r²SCAN with semicore states gives amorphous Ga-Zn oxide (Ga:Zn = 1:1) (defect-free) (remark: such values missed their lab check; a learned potential made the glass) a mean ¹⁷O QCC magnitude (C_Q, average of 8 quenched configurations) of 4.23 MHz, a mean absolute ¹⁷O quadrupolar coupling constant C_Q (minimum of 8 quenched samples) of 4.08 MHz, a highest per-sample mean magnitude of the ¹⁷O nuclear quadrupole coupling constant C_Q across 8 quenched samples of 4.36 MHz, a 1σ scatter of the mean quadrupole coupling constant magnitude C_Q of ¹⁷O over 8 quenched samples of 0.09 MHz, a mean size of the quadrupole coupling C_Q of ⁶⁷Zn, mean over 8 quenched samples of 22.6 MHz and a minimum mean magnitude of the ⁶⁷Zn nuclear quadrupole coupling constant C_Q over 8 quenched samples of 20.7 MHz.
HSE06 on r²SCAN geometries predicts that the 90 O atoms in amorphous In-Ga-Zn oxide (In:Ga:Zn = 2:1:3) (defect-free, quenched sample 6) (remark: such values missed their lab check; a learned potential made the glass) has an average magnitude of the ¹⁷O quadrupole coupling constant C_Q over all O atoms of 3.20 MHz, a magnitude of the ¹⁷O quadrupole coupling constant C_Q averaged over the 22 atoms with 3 metal nearest neighbors of 4.85 MHz, a magnitude of the ¹⁷O quadrupole coupling constant C_Q averaged over the 65 atoms with 4 metal nearest neighbors of 2.70 MHz and a magnitude of the ¹⁷O quadrupole coupling constant C_Q averaged over the 3 atoms with 5 metal nearest neighbors of 1.94 MHz.